Task: estimate the RPBE result for Ti₃InO₆ (R3) (remark: doubtful: it includes the strain energy of another functional's geometry).
Answer: ΔE_mix vs. R-3c In₂O₃ and R-3c Ti₂O₃ 78.74 meV per atom